Calculations on the etch step *Ga + *OH + HF(g) + HF(g) → *Ga-F + HF(g) + H2O(g) (HF turning OH into H2O, with a second HF as the proton's relay) on GaN(0001) (0.75 ML OH + 0.25 ML H2O, occupying all Ga top sites) (1.05 nm² supercell) with RPBE//r2SCAN+rVV10 (remark: not checked against measurements; the polar slab has an unscreened field; the surface is metastable, as it has a lower form) yield an energy of the separated products relative to the separated reactants of -0.40 eV, a lowest reaction energy found among the sites, separated reactants to separated products of -0.47 eV, a reaction energy to the adsorbed products, referenced to the separated reactants, excluding desorption of -0.13 eV and a desorption energy of the two gaseous products together of -0.27 eV. With LAK on r2SCAN geometries, we obtain for a Zn atom (with a share of the trapped electrons; neighbours O at 1.90, 1.96 and 2.00 Å; nearest metal Ga at 2.53 Å; 1.83 Å from the defect) at an O vacancy with one H 2.1 Å away (charge -1; as H on metal; the missing O was bonded to 1 Ga and 3 Zn; the metals nearest to the vacant site are Ga at 1.7 Å, Zn at 1.8 Å, Zn at 2.0 Å, Zn at 2.6 Å and Zn at 2.7 Å) in InGaZnO4 (amorphous, quench rate = 270 K/ps) (remark: such values missed their lab check; a learned potential made the glass; it may ionize in a larger cell; metals trap two of the electrons, and in HSE06 such forms are almost never as stable as charge +1; includes a lasting rearrangement of the glass) a ⁶⁷Zn C_Q of 21.8 MHz and an asymmetry parameter η of the electric field gradient tensor of 0.74. With TASK on r2SCAN+rVV10 geometries, we obtain for 2H-stacked MoTe2 (P63/mmc) in which antimony substitutes for 1% of the tellurium atoms (impurity density 2.6×10²⁰ cm⁻³) (bulk layered compound, periodic impurities in the neutral charge state, lattice vectors from r2SCAN+rVV10 before doping, SOC off) (remark: not checked against measurements) a free-hole density normalized to the dopant density (p/N_dop) of 1. Calculations on the reaction SiH3Cl* → SiH3* + Cl* on Ru/Si-terminated CsCl-type RuSi(110) precovered with 12.3 F per nm² (supercell area of 0.97 nm²) with RPBE//rev-vdW-DF2 (remark: the layer has a lower arrangement that the search missed; the barrier may be far too high, as the path may not begin at the reactant's lowest pose; the surface itself rearranges; counts from the reactant's rearranged layer; the top may be too high, as its layer is in a higher form than the reactant's; may include a further rebuilding of the surface; only an estimate, as no saddle converged) yield a saddle-point energy with respect to the gaseous reactant of 2.48 eV. With r2SCAN+rVV10, we obtain for the band of the Mo-O stretch of O bonded to Mo and Ti (one mode per cell) at the reacting site before the step MoO2Cl* → MoO2* + Cl* (earlier: MoO2Cl2 dissociates at its bond to Cl) on bare anatase TiO2(101) surface (1.2 nm² surface cell) an average length of the stretching bonds of 1.748 Å and a longitudinal interatomic force constant (Cartesian IFC) of the bond of 35.7 eV/Å². With DD-RSH-CAM, we obtain for the Pd_B defect in cubic BP a dNN(Pd–P) at q = +1 of 2.17 Å, an off-center displacement of Pd (charge state +1) of 0.30 Å, a dNN(Pd–P) at q = -1 of 2.17 Å and an off-center displacement of Pd (charge state -1) of 0.17 Å. Calculations on the band of the O-H stretch of weakly hydrogen-bonded OH bonded to Si (the lower in wavenumber of 2 such; one mode per cell) at the reacting site before the step O-SiMe3* + AlMe3 → O-AlMe2* + SiMe4 (earlier: SiMe3(NMe2) binds at O-H and loses NMe2 as HNMe2) on α-cristobalite SiO2(101) with 4.9 single silanols per nm² (1.6 nm² cell) with r2SCAN+rVV10 (remark: such values missed their lab check in r2SCAN+rVV10) yield a wave number (harmonic) of 3696 1/cm and a harmonic wavenumber after deuteration (H → D) of 2692 1/cm. With ωB97M-V//r2SCAN+rVV10, we obtain for the reaction C2H5* + H* → C2H6(g) (recombinative desorption) at two bonded surface atoms (In-C2H5 and As-H) on InAs (110) surface, otherwise clean (1.57 nm² supercell) (remark: not checked against measurements) a reaction energy to the separated products of -0.37 eV, a ΔEr to the adsorbed product state, prior to desorption of -0.70 eV and a desorption energy of the gaseous product of 0.33 eV. Calculations on substitutional Ta on the Al site at the NiAl(110)/Ru(0001) coincidence interface (one impurity atom per 0.93 nm², near-coincidence match of 8:15 surface cells, in-plane rotation 30°, misfit accommodated by straining the ruthenium -0.2% and -2.2%) with PBEsol (remark: not checked against measurements; an idealized interface, with no sites tried inside the Ru) yield a minimum segregation energy over all sites, relative to a substitutional site in bulk NiAl (negative if bound) of -0.51 eV. Calculations on the metathesis reaction Ni(CH3)Cl + Al(CH3)3 → Ni(CH3)2 + Al(CH3)2Cl in the gas phase with ωB97X-D3(BJ) yield a transition-state entropy at 298 K and 1 bar relative to the separated reactants, triplet path, step 2 of 2 of -169.2 J/(mol K) and a zero-point term in the enthalpy of activation of step 2 of 2 on the triplet pathway, referenced to separated reactants of 6.7 kJ mol⁻¹. With r2SCAN on r2SCAN+rVV10 geometries, we obtain for an Al atom (bonded to 9 Pt of the surface) of the adsorbed product of the step AlMe2* → AlMe* + Me* (earlier: AlMe3 monomer dissociates at its bond to Me) on pristine platinum (111) substrate (θ = 0.94 nm⁻²) (remark: one Me had left the Al atom beforehand, which the equation doesn't show; the program warned about the relaxation's electronic state; the product may have lower forms) an initial-state Bader charge of Al (no core hole) of 2.15 e, a Bader charge of Al with the core hole (hole charge included) of 1.22 e and an increase in the adsorbate's Bader electron population with the core hole (an overestimate of the charge transfer) of 1.93. With r2SCAN, we obtain for near-interfacial O_i defect in an a-Hf0.5Zr0.5O2/a-SiO2 stack (4.0 Å into the amorphous Hf0.5Zr0.5O2 from interface 1, bonded to 3 Hf + 1 O at charge +2, bonded to 1 Hf + 1 Si at charge -2, Fermi level at the VBM of amorphous Hf0.5Zr0.5O2, against O2 molecules) (remark: one site in one model; the defect moves or rebonds away from this site; not checked against measurements) a defect formation energy in charge state 0 of 0.98 eV. With r2SCAN+rVV10, we obtain for the band of the N-C stretch of CH3 bonded to N (mixed with the C-C stretch of CH3 bonded to C; the lower in wavenumber of 2 such; one mode per cell) at the reacting site before the step N-Hf(NH2)(NEtMe)2* + NH3 → N-Hf(NH2)2(NEtMe)* + HNEtMe (earlier: Hf(NEtMe)4 binds at N-H and loses NEtMe as HNEtMe, then NH3 replaces the grafted group's NEtMe with NH2, releasing HNEtMe) on NH2/NH-terminated β-Si3N4(0001) (6.0 NH2 nm⁻², 6.0 NH nm⁻²) (1.5 nm² surface cell) an average length of the stretching bonds of 1.451 Å, a longitudinal interatomic force constant (Cartesian IFC) of the bond of 19.6 eV/Å² and a contribution of the assigned motion to the band of 35 %. Calculations on Al(CH3)3 adsorbed on a Ru(10-15) slab already carrying 2.4 Me-amd per nm² (1.69 nm² cell, Me-amd: N,N'-dimethylacetamidinate) with r2SCAN+rVV10//rev-vdW-DF2 (remark: the same calculation in rev-vdW-DF2 missed its lab check on clean surfaces; an adsorbed state may be short-lived; it may split as it lands) yield an adsorption energy, with more negative values meaning stronger binding of -2.47 eV. With RPBE, we obtain for a single H adatom on Rh(110) (remark: the same calculation in r2SCAN+rVV10 missed its lab check on barriers) a surface migration energy by the hopping mechanism, easiest direction of 0.173 eV. Calculations on Mo on Ti's site in tetragonal SrTiO3 [I4/mcm] (charge +1, spin 1/2, about C1 symmetry, nucleus: Ti with 6 O at 1.89 to 2.02 Å, 3.92 Å from the atom with the most spin) with HSE06 (remark: hardly checked against measurements for such a metal; some of the distortion may be the host's own) yield a ⁴⁷Ti principal hyperfine coupling constant (smallest in magnitude) of 1.24 MHz, an intermediate-magnitude principal value of the ⁴⁷Ti hyperfine tensor of 1.30 MHz, a ⁴⁷Ti hyperfine matrix eigenvalue with the largest absolute value of 2.42 MHz and a core-polarization (CP) term of the ⁴⁷Ti contact hyperfine interaction of 1.28 MHz. Calculations on bromine transfer from ScBr2* to the Sc/Si-terminated ScSi(010) surface (c < a < b axis convention) to give ScBr* and Br* with r2SCAN+rVV10//rev-vdW-DF2 (remark: this method puts whole depositions too far uphill) yield a ΔE_rxn (species adsorbed separately) of 0.77 eV. With DD-PBE0 + transition-state theory with r2SCAN prefactors, we obtain for interstitial H in amorphous In-Sn oxide (In:Sn = 9:1) (mean over samples) (remark: a learned potential made the glass; the activation energy is too high, to judge by measurements on In-Ga-Zn oxides) a log D (base 10, D in cm²/s) for the +1 charge state at 100 °C of -17.3, a log D (base 10, D in cm²/s) for the +1 charge state at 200 °C of -14.0, a log D (base 10, D in cm²/s) for the +1 charge state at 300 °C of -11.8 and a log D (base 10, D in cm²/s) for the +1 charge state at 400 °C of -10.3. With HSE06 on r2SCAN geometries, we obtain for an O atom (neighbours Ga at 1.78 Å (which has 4 O), In at 2.12 Å (5 O), In at 2.12 Å (6 O); 2.34 Å from the defect) at interstitial H (charge -1; as H on metal; nearest metals Ga at 1.6 Å, In at 2.3 Å, Zn at 2.7 Å, In at 2.8 Å and In at 3.3 Å) in a-In–Ga–Zn–O with cation ratio In:Ga:Zn = 3:2:1 (remark: such values missed their lab check; a learned potential made the glass; usually not the lowest form at this charge) a ¹⁷O quadrupole coupling C_Q (eQV_zz/h) of 5.62 MHz and an asymmetry parameter η of the electric field gradient tensor of 0.46. Calculations on the dissociation of adsorbed TiBr2 into adsorbed TiBr and Br on Si/Ti-terminated C54 TiSi2(131) (a < b < c setting) with rev-vdW-DF2 (remark: the saddle has no imaginary mode on a rigid slab) yield a Ti–Br distance in the transition state, breaking bond of 3.75 Å, a net Bader charge of the adsorbate at the transition state of -0.09 e and a ΔZPE‡ (forward) of -0.01 eV. With ωB97X-D3(BJ), we obtain for gaseous Ta(GeH2CH3)(CH3)2Cl2 a permanent dipole moment of 1.73 D. With r2SCAN+rVV10, we obtain for a surface O atom (bonded to 3 Hf; 2.7 Å below the adsorbate-free surface's top heavy atom; one of 2 alike) beside intact adsorbed CHF3 on bare monoclinic HfO2(001) (coverage 0.95 per nm²) (remark: the surface is metastable, as it has a lower form; a bond of the surface opens) a d_min(O–Hf) of 2.01 Å and a distance from O to its farthest bonded Hf neighbor of 2.12 Å. With r2SCAN ΔSCF on r2SCAN+rVV10 geometries, we obtain for a surface Ge atom (bonded to 3 Ge, and to F of the adsorbate; 0.7 Å below the adsorbate-free surface's top heavy atom) beside intact adsorbed WF6 on p(2×2) asymmetric-dimer reconstruction of clean Ge(100) (θ = 0.78 nm⁻²) (remark: its lab check passed, but had no case like this; partly dissociated, with a bond stretched by over 18%; a 3p hole stands in for the 3d one) a binding energy Eb of the germanium 3d5/2 level with respect to the vacuum level of the surface without adsorbates (calibrated to one measured line) of 34.27 eV, a Ge 3d5/2 chemical shift referenced to the substrate's own Ge 3d5/2 line of 0.47 eV, an initial-state Ge 3d5/2 chemical shift referenced to the substrate signal of 0.31 eV and a relaxation contribution to the Ge 3d5/2 chemical shift with respect to the substrate peak of 0.16 eV. Calculations on the reaction SiH3Cl* → SiH2Cl* + H* on Si-terminated NiSi2(111) precovered with 9.5 Cl per nm² (1.15 nm² cell) with optB88-vdW//rev-vdW-DF2 (remark: the same calculation in rev-vdW-DF2 missed its lab check on clean surfaces' barriers; the surface itself rearranges; the layer rearranges into a higher form than its reference, and a lower one may exist; it binds differently on the clean surface) yield a change in apparent activation energy relative to the clean surface, both measured from the gas phase of 1.35 eV. Calculations on polar Pca2₁ HfO2 with anion-site C at 3.12% and charge-compensating O vacancies at 3.12% of the O sites (fully relaxed Hf32C2O60 supercell) with r2SCAN+rVV10 yield a crystallographic density of 10.508 g/cm^3 and an effective phonon frequency of the polar modes of 306 1/cm. Calculations on an O atom (bonded to 2 In and 1 Ga; 3.47 Å from the defect) at an O vacancy (charge 0; the missing O was bonded to 2 Ga; nearest metals Ga at 1.6 Å, Ga at 1.7 Å, Ga at 2.6 Å, In at 3.3 Å and In at 3.5 Å) in amorphous In-Ga oxide (In:Ga = 1:2) with HSE06 on r2SCAN geometries (remark: such values missed their lab check; a learned potential made the glass) yield a ¹⁷O quadrupole coupling C_Q (eQV_zz/h) of 6.00 MHz. With HSE06, we obtain for B on Si's site next to B on Si's site in HfSiO4 [I41/amd] (charge -1, spin 1/2, about C1 symmetry, nucleus: Si with 4 O at 1.62 to 1.63 Å, 3.21 Å from the atom with the most spin) (remark: this charge is never the stable one) a Voronoi spin population of the atom of 0.000 electrons. Calculations on GaP [F-43m] (in shear on (111) along [-1-12], other stresses relaxed) with r2SCAN yield a Cauchy shear stress τ under 35% shear deformation of 13.1 GPa. Calculations on the [CrBr(H2O)5]2+ cation in aqueous media (octahedrally coordinated, quartet spin state) with B3LYP-D4/C-PCM with no outer waters yield an O–H bond length for the most positively charged H of 0.975 Å, a zero-point energy of 336.0 kJ mol⁻¹ and a co-ordination number of the chromium centre of 6. With r2SCAN on HSE06 geometries, we obtain for the Al_Mg–Ti_Mg pair in MgO (charge 0, spin 3/2, about C2v symmetry, nucleus: O with 1 Al at 1.91 Å, 4 Mg at 2.02 to 2.33 Å and 1 Ti at 2.23 Å, 2.23 Å from the atom with the most spin, mean of 2 alike) a nuclear quadrupole coupling constant of ¹⁷O of -1.69 MHz and a Voronoi spin population of the atom of 0.063 electrons. Calculations on the reaction H2* + I* → HI* + H* on Mo(321) precovered with 6.3 I per nm² (1.11 nm² cell) with harmonic transition-state theory on rev-vdW-DF2 (remark: this method missed its lab check on clean surfaces' barriers; an adsorbed state may be short-lived; only an estimate, as no saddle converged) yield a base-10 logarithm of the per-site forward rate constant in s⁻¹ at 200 °C and unit coverages of -6.9, a base-10 logarithm of the per-site forward rate constant in s⁻¹ at 300 °C and unit coverages of -4.2, a base-10 logarithm of the per-site forward rate constant in s⁻¹ at 400 °C and unit coverages of -2.3 and a common logarithm of the rate constant of the back reaction in s⁻¹ per site, at 300 °C and unit coverages of 5.1. With r2SCAN+rVV10, we obtain for a neutral As atom on Si's site in clean Si(001)-2×1, strained by +1.5% in its plane (cell area 2.44 nm²) (remark: a carrier lies partly on the slab's underside; the reference's carrier lies at the surface, so it depends on that one's depth) a change in the cell's outward dipole (with As in the top atomic layer, from the slab with As in the ninth atomic layer) of 0.72 e Å, a change in the cell's outward dipole (with As in the second atomic layer, from the slab with As in the ninth atomic layer) of 0.66 e Å, a change in the cell's outward dipole (with As in the third atomic layer (between the dimer rows), from the slab with As in the ninth atomic layer) of 0.85 e Å, a change in the cell's outward dipole (with As in the third atomic layer (under a dimer row), from the slab with As in the ninth atomic layer) of 0.62 e Å, a change in the cell's outward dipole (with As in the fourth atomic layer (between the dimer rows), from the slab with As in the ninth atomic layer) of 0.51 e Å and a change in the cell's outward dipole (with As in the fourth atomic layer (under a dimer row), from the slab with As in the ninth atomic layer) of 0.57 e Å.